DFT results

Calculations on B2 TiCo (Pm-3m) with LDA yield an electronic DOS in a window of about ±0.2 eV centered on the Fermi energy of 1.293 states/eV per atom, an average band velocity magnitude at E_F of 3.393 10⁵ m/s and a maximum local spin moment of 0.000 μ_B.